First-principles data

[LDA] WMoS6 (space group P4/mmm), at 4 GPa (remark: doubtful): D(E) averaged from about 0.2 eV below to about 0.2 eV above E_F = 0.613 states/eV per atom